Simulation summary

hydroxylated (101) surface of α-cristobalite SiO<sub>2</sub>, 4.9 OH nm⁻², all single silanols, reaction Hf-O-H* + SiMe3(NMe2) → Hf-O-SiMe3* + HNMe2 (next cycle's ligand exchange; following O-H* + HfCl4 → O-HfCl3* + HCl and then O-HfCl3* + H2O → O-HfCl2(OH)* + HCl and then O-HfCl2(OH)* + H2O → O-HfCl(OH)2* + HCl and then O-HfCl(OH)2* + H2O → O-Hf(OH)3* + HCl; the grafted Hf is bonded to one O and one OH of the surface), cell cross-section 1.63 nm² parallel to the surface
functional: rev-vdW-DF2//r²SCAN+rVV10
remark: r2SCAN+rVV10 missed its lab check on barriers; the barrier may be largely the molecule's release from another site
transition-state energy relative to the adsorbed state: 0.55 eV
apparent barrier referenced to separated reactants: -0.28 eV
E<sub>a</sub>,rev (from adsorbed products): 0.95 eV
ΔE‡_overall, largest rise from any state to a subsequent one, desorption step included: 0.55 eV

Cl-passivated Si(100)-2×1 with each dimer atom bonded to one Cl, reaction HfCl4 → HfCl3* + Cl* (opening one of the surface's Si-Si bonds), cell footprint 1.18 nm²
functional: optB88-vdW//r²SCAN+rVV10
remark: r2SCAN+rVV10 missed its lab check on barriers; a higher saddle may lie on the way; a lower path may exist; the saddle covers only part of the step
ΔE‡ (from the adsorbed state): 2.24 eV
transition-state energy referenced to the reactants at infinite separation: 1.80 eV